DFT results

crystal & symmetry & system & lab value & functional & remark & ΔHf [eV atom⁻¹] \\
\hline
ordered Mo0.5W0.5Si2 & P4/mmm, no. 123 & 1:1 superlattice & - & LAK & doubtful: it includes the strain energy of another functional's geometry & -0.30 \\
ruthenium silicide (RuSi2) & Fm-3m, no. 225 & - & RuSi2 (phase not stated): formation enthalpy = -16 kcal/mol (298 K) & DFT-r2SCAN & doubtful: it includes the strain energy of another functional's geometry & -0.22 \\
TiMo2RuCN & Imm2, no. 44 & 1:1 superlattice & - & rev-vdW-DF2 & doubtful: it includes the strain energy of another functional's geometry & -0.38 \\
HfZrCN & P3m1, no. 156 & 3:3 superlattice & - & DFT-PBE & - & -1.22 \\
HfZrSiGeO8 & P2 & 2 + 2 superlattice & - & SevenNet-l3i5 (machine-learned potential) & - & -2.80 \\
NbWS2Se2 & Pm, no. 6 & 1:1 superlattice & - & DFT-r2SCAN & doubtful: it includes the strain energy of another functional's geometry & -0.89 \\
Fe-Co compound FeCo2 & P-6m2, no. 187 & - & - & DFT-PBE & - & 0.07 \\
ordered Cd0.5Zn0.5Te & P3m1, no. 156 & - & - & MACE-MPA-0 (machine-learned potential) & - & -0.48 \\